crystal; symmetry; functional; remark; result
N4Y3Zr2; P-3m1; r2SCAN+rVV10; the crystal is unstable; energy given off on taking up solid Mg 1.05 eV per Mg atom
Hf6N; P-31m; r2SCAN; -; "energy given off on taking up solid Mg 0.02 eV per Mg atom; mass that the first step takes up as Mg 6.7 %"
Sc4ZrO; C2/c; r2SCAN; the crystal is unstable; energy given off on taking up solid Mg 0.34 eV per Mg atom
Hf2InTc; P4/mmm; r2SCAN; -; "energy given off on taking up solid Mg 0.00 eV per Mg atom; mass that the first step takes up as Mg 0.0 %"
zinc-blende magnesium sulfide; -; r2SCAN+rVV10; -; "energy given off on taking up solid Mg 0.00 eV per Mg atom; mass that the first step takes up as Mg 0.0 %"
rock-salt VC; Fm-3m; r2SCAN; -; "energy given off on taking up solid Mg 0.00 eV per Mg atom; mass that the first step takes up as Mg 0.0 %"
As7BiGa8; F-43m; r2SCAN; the crystal is unstable; energy given off on taking up solid Mg 0.77 eV per Mg atom
TlZnZr6; Pm-3; r2SCAN; the crystal is unstable; energy given off on taking up solid Mg 0.12 eV per Mg atom
Al2Tl2Y5; Cmce; r2SCAN; the crystal is unstable; energy given off on taking up solid Mg 0.32 eV per Mg atom
MgNiSi2; P21/m; r2SCAN; the crystal is unstable; energy given off on taking up solid Mg 0.35 eV per Mg atom
As4CaMg5; P-3m1; r2SCAN; -; "energy given off on taking up solid Mg 0.00 eV per Mg atom; mass that the first step takes up as Mg 0.0 %"
AcO3V; Pm-3m; r2SCAN; -; "energy given off on taking up solid Mg 1.01 eV per Mg atom; mass that the first step takes up as Mg 11.2 %"
cubic zinc telluride; -; r2SCAN+rVV10; -; "energy given off on taking up solid Mg 0.99 eV per Mg atom; mass that the first step takes up as Mg 12.6 %"